Simulation summary

When a two-dimensional crystal of La2GeI2 in P-3m1, trigonal (thickness 1 layer) is calculated with rVV10 (remark: doubtful), the hole conductivity effective mass (directional harmonic mean) is 0.318 m_0. We ran r2SCAN+rVV10 on BaSrNi2O6 in P-6m2 (remark: doubtful) and found that its hole conductivity effective mass (directional harmonic mean) is 2.284 m_0. When a two-dimensional crystal of TiGeTe4 in Cmc21, orthorhombic (2L) is calculated with rVV10, the hole conductivity effective mass (directional harmonic mean) is 0.239 m_0. When MgBeCd2Te4 in Cm, monoclinic is calculated with OFR2, the hole conductivity effective mass (directional harmonic mean) is 0.298 m_0.